DFT results

At the r2SCAN+rVV10 level, the (102) surface of chalcopyrite CdSnP2 in I-42d shows a surface energy γ of 0.85 J m⁻².

At the r2SCAN+rVV10 level, the (110) facet of indium oxide hydroxide in No. 31 shows a surface energy γ of 1.07 J m⁻².

At the r2SCAN meta-GGA level, the (11-20) facet of Sr3Ga2O6 in No. 148 shows a surface energy γ of 1.03 J m⁻².

At the r2SCAN meta-GGA level, the (0001) facet of Cu3ScSe3 in No. 148 shows a surface energy γ of 0.31 J m⁻².

At the r2SCAN meta-GGA level, the (100) facet of Ba4In6O13 in No. 45 shows a surface energy γ of 0.92 J m⁻².

According to r2SCAN meta-GGA, the (20-21) facet of MAX-phase Ti2GeC has a surface energy γ of 1.99 J m⁻².

According to r2SCAN+rVV10, the (111) facet of LiHoPd6O8 in No. 200 has a surface energy γ of 1.65 J m⁻².

According to r2SCAN meta-GGA, the (01-2) facet of BaAl2GeS6 in No. 1 has a surface energy γ of 0.61 J m⁻².

At the r2SCAN+rVV10 level, the (100) facet of Pd3Te4 in No. 12 shows a surface energy γ of 0.46 J m⁻².

According to r2SCAN meta-GGA, the (210) facet of orthorhombic dicalcium germanide has a surface energy γ of 0.80 J m⁻².

According to r2SCAN meta-GGA, the (21-30) facet of YCo3Ni2 in No. 191 has a surface energy γ of 2.05 J m⁻².

At the r2SCAN+U level, the (10-1) surface of Ca2NiWO6 in P21/c shows a surface energy γ of 1.23 J m⁻².

At the r2SCAN meta-GGA level, the (001) facet of strontium tellurite in No. 11 shows a surface energy γ of 0.18 J m⁻².

At the r2SCAN meta-GGA level, the (001) facet of spiroffite-type Co2Te3O8 shows a surface energy γ of 0.41 J m⁻².

At the r2SCAN meta-GGA level, the (001) surface of Mn3Al in I4/mmm shows a surface energy γ of 1.91 J m⁻².

At the r2SCAN meta-GGA level, the (112) facet of Ta4NiGa in No. 124 (no spin) shows a surface energy γ of 2.74 J m⁻².